Computed values

Q: What does DFT (PBEsol) give for Ta2Hf2C3 in C2/m?
A: The volume is 13.0 Å³ per atom.

Q: What does HSE06+D3 give for a freestanding sheet of scandium bromide (ScBr3) in R-3, no. 148 (1-layer slab)?
A: The calculated band gap is 4.48 eV.
As measured, bulk ScBr3 (R-3) has an optical gap of 3.5 eV (p to d band edge, approximate, optical absorption).

Q: What does r2SCAN+rVV10 give for the (11-20) surface plane of Mn1 O6 Sr1 Te1 in P312, no. 149 (10.2 Å thick film)?
A: The magnetic moment is 0.33 μB per atom.

Q: What does DFT (r2SCAN) give for L21 NbCo2Ga?
A: The lattice constant a is 5.924 Å.
Experiment gives it a = 5.954 Å (Cu2MnAl type).

Q: What does SOGGA give for Ti at the Mo position (Ti_Mo) in wolframite-type nickel molybdate in P2/c, no. 13 (1 out of 8) (remark: not the ground state; doubtful: it includes the strain energy of another functional's geometry)?
A: The substitution energy is -1.25 eV.

Task: estimate the DFT (LDA) result for the (0 1 0) surface plane of Ba1 In1 Pd1 in C2/m, no. 12 (7.1 Å thick film) (remark: doubtful: it includes the strain energy of another functional's geometry).
Answer: surface energy 0.97 J/m²

Task: estimate the optB88-vdW result for the (0 1 0) surface plane of Mg1 Rh1 Y1 in Pnma, no. 62 (8.1 Å thick film) (remark: doubtful).
Answer: density of states within about 0.2 eV of the Fermi level 0.541 states/eV per atom

Q: What does DFT (r2SCAN) give for Al2 Ga1 In2 N7 Sc2 in Cm, no. 8?
A: The volume is 10.7 Å³ per atom.

Task: estimate the DFT (PBEsol) result for a neutral Zn vacancy defect (Vac_Zn) (site 1 of 5) in Cd2 S7 Zn5 in R3m, no. 160 (pure-element reservoirs, 42-atom supercell).
Answer: formation energy 3.96 eV

Q: What does DFT (LDA) give for the (1 1 0) surface plane of Co1 Cu1 Ni2 in P4/mmm, no. 123 (5.2 Å thick film)?
A: The density of states within about 0.2 eV of the Fermi level is 1.287 states/eV per atom, the spin polarisation near the Fermi level is -73.69 % and the largest spin moment on one atom is 1.820 μB.

Task: estimate the DFT (r2SCAN) result for the (1 0 0) surface plane of As2 Mn1 Pd1 Sr1 in I-4m2, no. 119 (6.2 Å thick film) (remark: doubtful).
Answer: work function 3.92 eV

Q: What does rVV10 give for a neutral H vacancy in perovskite CsCaH3 in Pm-3m (40-atom cell)?
A: The net spin moment of the cell is 1 μB and the largest spin moment on one atom is 0.097 μB.

Q: What does DFT (PBEsol) give for As at the S position (As_S) in a sheet of ordered HfS0.5Se1.5 (doped with 25% arsenic) (remark: doubtful)?
A: The work function is 5.72 eV.

Task: estimate the r2SCAN+D3(BJ)-ATM result for a neutral Sb vacancy defect (Vac_Sb) (site 1 of 4) in Al1 In2 P1 Sb2 in P3m1, no. 156 (48 atoms/cell) (remark: doubtful: the moment doesn't fit the electron count, so bands are partly filled on this k-mesh).
Answer: net spin moment of the cell 0.886 μB and largest spin moment on one atom 0.066 μB

Task: estimate the G0W0+BSE result for HfP2O6ClF in P3m1.
Answer: binding energy of the lowest direct exciton 1.435 eV, energy of the lowest bright exciton 7.511 eV and refractive index at 589 nm with excitons 1.621

Task: estimate the SevenNet-0 (machine-learned potential) result for Ge at the B position (Ge_B) in B1 Cl1 Cu1 H4 O4 in P4/n, no. 85 (1 out of 4).
Answer: substitution energy 2.19 eV

Q: What does DFT (LDA) give for Ca1 Ge2 La1 Ni4 in P-6m2, no. 187 (remark: doubtful: it includes the strain energy of another functional's geometry)?
A: The formation energy is -0.46 eV per atom.

Q: What does DFT (r2SCAN) give for Pb substituting for Ge in orthorhombic Cu2GeSe3 in Imm2 (1 in 5)?
A: The density of states within about 0.4 eV of the Fermi level is 0.255 states/eV per atom.

Q: What does DFT (LDA) give for a freestanding sheet of Mo1 Se6 V2 in C2/m, no. 12 (1-layer slab)?
A: The work function is 5.45 eV.

Task: estimate the HSE06@PBE result for a neutral Ga-on-Al antisite (Ga_Al) (site 1 of 4) in Al4 As3 Ga2 P3 in Pm, no. 6 (24 atoms/cell).
Answer: calculated widest gap near the Fermi level 1.981 eV and calculated gap between filled and empty levels 1.981 eV

Q: What does hybrid DFT (HSE06) give for Au2 Bi1 Cu2 Sn3 in P3m1, no. 156?
A: The density of states within about 0.2 eV of the Fermi level is 0.351 states/eV per atom.

Task: estimate the vdW-DF-C09 result for the (0 1 0) surface plane of Fe2 Hf1 Si2 in Pbcm, no. 57 (13.9 Å thick film).
Answer: density of states within about 0.2 eV of the Fermi level 0.606 states/eV per atom, spin polarisation near the Fermi level -2.91 % and largest spin moment on one atom 1.279 μB

Q: What does DFT (r2SCAN) give for the (10-10) surface of Ca2YGa6 in P6/mmm (6.3 Å film)?
A: The work function is 3.97 eV.

Q: What does DFT (PBEsol) give for Zn at the Ir position (Zn_Ir) in Al2 Co2 Ir1 Mn2 Pt1 in P-4m2, no. 115 (1 out of 4)?
A: The lattice constant a is 4.148 Å, the lattice constant c is 5.864 Å, the mean distance from the doped site to its 8 nearest neighbours is 2.508 Å and the change in volume per atom is -0.312 %.

Q: What does hybrid DFT (HSE06) give for MgYCuP2 in P3m1?
A: The volume is 19.0 Å³ per atom.

Task: estimate the MACE-MPA-0 (machine-learned potential) result for Zn at the Cd position (Zn_Cd) (site 3 of 3) in Cd5 Mg1 Te6 in P2, no. 3 (1 out of 10).
Answer: substitution energy 0.07 eV

Q: What does OFR2 give for the (100) surface of MoRuGe4 in P21/m (12.6 Å film) (remark: doubtful: it includes the strain energy of another functional's geometry)?
A: The surface energy is 1.29 J/m².

Task: estimate the hybrid DFT (HSE06) result for Te substituting for I (site 2 of 2) in Na5BrI4 in I4/mmm (1 in 12).
Answer: substitution energy 2.44 eV

Q: What does DFT (r2SCAN) give for Ca2Ni2Zn in Immm?
A: The density of states within about 0.2 eV of the Fermi level is 0.504 states/eV per atom.

Q: What does DFT (PBEsol) give for Pb at the Bi position (Pb_Bi) in Bi3 Pd3 Sb1 in R-3, no. 148 (1 out of 12)?
A: The lattice constant a is 8.194 Å, the lattice constant c is 16.78 Å, the mean distance from the doped site to its 5 nearest neighbours is 2.935 Å and the change in volume per atom is -0.127 %.

Task: estimate the hybrid DFT (HSE06) result for Pd substituting for Al in B2 RuAl in Pm-3m (1 in 16).
Answer: density of states within about 0.4 eV of the Fermi level 0.575 states/eV per atom

Task: estimate the TM result for a neutral Cu-on-Tl antisite (Cu_Tl) in Cu1 N6 O12 Pb1 Tl2 in Fmmm, no. 69 (44 atoms/cell).
Answer: density of states within about 0.4 eV of the Fermi level 0.138 states/eV per atom, net spin moment of the cell 2 μB and largest spin moment on one atom 0.470 μB